Simulation summary

Ga7AlP8 (F-43m, cubic) by HSE06 → calculated band gap 2.26 eV
WO2F2 (Pmc21) by HSE06+D3 → calculated band gap 3.96 eV
Cd2Ge2As3P (C2, monoclinic) by r2SCAN → calculated band gap 0.38 eV
wulfenite (PbMoO4) (I41/a, tetragonal) by r2SCAN → calculated band gap 2.99 eV